Computed values

r²SCAN gives tetragonal CrMn2Rh (P4/mmm) a magnetization of 1.05 T and a DOS spin polarization at EF of 54 %.
r²SCAN predicts that niggliite (PtSn) has a ρλ along the worst axis of 16.1 ×10⁻¹⁶ Ω m².
r²SCAN predicts that orthorhombic V12CoSn3 (Pmmm) has a Bader volume averaged over V sites of 12.6 Å3, a Bader volume averaged over Co sites of 16.4 Å3 and a Bader volume averaged over Sn sites of 22.1 Å3.
r²SCAN gives monoclinic Li2Cd2TeO6 (C2/m) an electron density-of-states effective mass of 0.39 mₑ, an effective DOS Nc (T = 300 K) of 6.1e+18 cm^-3, an energy separation between the two lowest conduction bands of 3.32 eV, a hole effective mass of 5.2 mₑ, a hole DOS mass mdh of 6.2 mₑ and a valence band effective density of states Nv at 300 K of 3.9e+20 cm^-3.
r2SCAN+rVV10 gives monoclinic CsCaHgBr5 (C2/c) a Bader volume averaged over Cs sites of 39.0 Å3, a Bader volume averaged over Ca sites of 13.8 Å3, a Bader volume averaged over Hg sites of 26.5 Å3 and a Bader volume averaged over Br sites of 42.0 Å3.
r2SCAN+rVV10 gives monoclinic Mn(C4H4N2)2(SeCN)2 (C2/m) a Bader volume averaged over Mn sites of 10.2 Å3, a Bader volume averaged over C sites of 10.2 Å3, a Bader volume averaged over N sites of 15.4 Å3, a Bader volume averaged over H sites of 6.3 Å3 and a Bader volume averaged over Se sites of 37.9 Å3.
r²SCAN gives rhombohedral Ba2CaPt9 (R-3m) an absolute value of eQV_zz/h at the calcium nucleus of 3.53 MHz and a highest pure quadrupole resonance frequency of calcium of 0.755 MHz.
r2SCAN shifted to the HSE06 gap gives trigonal AcCrPoO6 (P-31c) an index of refraction at 589 nm for light polarized perpendicular to the c-axis of 3.17 and a refractive index nc at 589 nm of 2.14.